Compound, Space group, System, Functional, Remark, Result
CdTe4Zn3, No. 115, -, DFT-PBEsol, -, shear modulus (Hill average) 21.15 GPa; Young's modulus (Hill average) 55.38 GPa; elastic constant C11 81.61 GPa; elastic constant C12 23.93 GPa; elastic constant C13 39.33 GPa
TaPt3, Fm-3m, -, DFT-HSE06, -, formation energy -0.57 eV/atom
Cd3Mg4MnS4Te4, No. 8, -, AM05, -, calculated band gap 1.31 eV
Fe5Ir4, No. 139, -, DFT-PBEsol, not the ground state, volume 12.2 Å³/atom
Ge3Si5Zr4, No. 8, -, rMS-RPBEl, -, density of states within about 0.4 eV of the Fermi level 0.296 states/eV per atom
Hf2S2SeTe, No. 6, -, r2SCAN+rVV10, doubtful: the gap is so narrow that the bands may be inverted, electron effective mass 1.18 m_e
Al3Ga2MnY3, No. 189, -, DFT-r2SCAN, -, density 4.965 g/cm³; mean distance to the nearest neighbour 2.792 Å; lattice constant a 6.979 Å; lattice constant c 4.298 Å; mean distance from the Ga site to its 9 nearest neighbours 2.905 Å
InScAl2N4, I-4m2, on the lattice of YScAl2N4, optB86b-vdW, -, electron effective mass 0.19 m_e